Calculated properties

With DFT-r2SCAN, we obtain for an O atom (bonded to 1 In and 3 Zn; to 2 In and 2 Zn without the defect; 3.21 Å from the defect) at an O vacancy holding two H (charge 0; as two H on metals; the missing O was bonded to 1 In, 1 Ga and 2 Zn; nearest metals Ga at 1.9 Å, Zn at 2.1 Å, Zn at 3.1 Å, In at 3.3 Å and In at 3.4 Å) in a-InGaZnO₄ (cooling rate 270 K/ps) (remark: such values missed their lab check; a learned potential made the glass; includes a lasting rearrangement of the glass) a ¹⁷O C_Q of 1.81 MHz and an EFG asymmetry parameter η of 0.74.